KSbSe$_{2}$ [P4/mbm] was studied in MS1, where its enthalpy of formation equals -0.46 eV per atom. Within DFT-r2SCAN, TiNi$_{4}$Pt$_{5}$ [P4/mmm] (remark: doubtful) is found to have an enthalpy of formation of -0.31 eV per atom. Within DFT-r2SCAN, ZnAl2Se2S2 [P-4] is found to have an enthalpy of formation of -1.10 eV per atom. Within MACE-MPA-0 (machine-learned potential), Mo$_{4}$Cu$_{3}$ [Fmmm] is found to have an enthalpy of formation of 0.23 eV per atom. BaNiPb$_{2}$ [Cmcm] was studied in DFT-r2SCAN, where its enthalpy of formation equals -0.39 eV per atom. Within PET-OMat-S (machine-learned potential), Pb2GeTe4 [P21/m] is found to have an enthalpy of formation of -0.18 eV per atom. Within WC, Ru2PO5 [I41/amd] (remark: doubtful: it includes the strain energy of another functional's geometry) is found to have an enthalpy of formation of -1.24 eV per atom. Nb$_{4}$AlC$_{2}$ [R-3m] was studied in DFT-HSE06, where its enthalpy of formation equals -0.61 eV per atom.